DFT results

[r2SCAN] Ge (space group Fd-3m), interstitial He at the perfect screw dislocation, Burgers vector 1/2⟨110⟩, line along ⟨110⟩, core structure: glide set, reconstructed with a double period, one defect per 16.1 Å of line: nearest-neighbor distance of He at the dislocation core, charge state 0 = 2.80 Å, Löwdin charge on He at the dislocation core in charge state 0 = 0.03 e, distance r from the core center, most stable site, charge state 0 = 2.1 Å, excess Voronoi volume of its most stable site in the clean dislocation core, for charge state 0 = 3.5 %